P63/mmc Be(0001) on Fm-3m MgO(100) by r2SCAN+rVV10 with HSE06 band edges (remark: this method failed a lab check: a barrier's change between two metals on one substrate) => electron Schottky barrier 4.31 eV, hole Schottky barrier 2.38 eV
gallium antimonide–InxGa1−xSb (x = 0.375) heterointerface, strained to In0.375Ga0.625Sb (110) by HSE06 + SOC => conduction band offset ΔEc (positive if lower in GaSb) 0.0598 eV, valence band offset ΔEv (positive if lower in In0.375Ga0.625Sb) 0.0610 eV, calculated energy gap of GaSb 0.139 eV, calculated energy gap of In0.375Ga0.625Sb 0.260 eV
SrN6(001) on top of thallium chloride (110) by r2SCAN+rVV10 => ideal work of separation 0.321 J/m², minimum atom–atom distance between film and substrate 2.70 Å, potential step due to the interface dipole 1.29 eV
F-43m GaAs(100) on Pnma SrSnO3(010), fit 2 by r2SCAN+rVV10 => ideal work of separation 1.57 J/m², minimum atom–atom distance between film and substrate 1.84 Å, potential step due to the interface dipole -0.348 eV
R3m MoS2(0001) on P63mc ZnO(0001)A by r2SCAN+rVV10 with HSE06 band edges => valence band offset ΔEv (positive if lower in ZnO) 0.119 eV, conduction band offset ΔEc (positive if lower in ZnO) -0.992 eV
beryllium sulfide (110) grown on Ag2BaSnS4(001) by r2SCAN+rVV10 with HSE06 band edges => valence band offset ΔEv (positive if lower in Ag2BaSnS4) -1.53 eV, conduction band offset ΔEc (positive if lower in Ag2BaSnS4) 1.23 eV
neodymium oxybromide (001) grown on zinc diselenide (100) by r2SCAN+rVV10 with HSE06 band edges (remark: 4f levels left out) => valence band offset ΔEv (positive if lower in ZnSe2) -2.40 eV, conduction band offset ΔEc (positive if lower in ZnSe2) 1.44 eV
tetragonal hafnium oxide (100) grown on beryllium silicon nitride (010) by r2SCAN+rVV10 with HSE06 band edges => valence band offset ΔEv (positive if lower in BeSiN2) -1.35 eV, conduction band offset ΔEc (positive if lower in BeSiN2) -1.54 eV
cubic lanthanum oxide (110) on top of trigonal silicon nitride (10-10) by r2SCAN+rVV10 => ideal work of separation 2.50 J/m², minimum atom–atom distance between film and substrate 1.63 Å, potential step due to the interface dipole -3.03 eV
interface between silver(111) and spinel-structured zinc aluminate (001) by r2SCAN+rVV10 => interface spacing 2.57 Å
SrMg(100) on top of nickel monosilicide (111) by r2SCAN+rVV10 => minimum atom–atom distance between film and substrate 2.47 Å
PdPS homobilayer by r2SCAN+rVV10 (remark: this method failed a lab check: work of separation) => W_sep 0.453 J/m²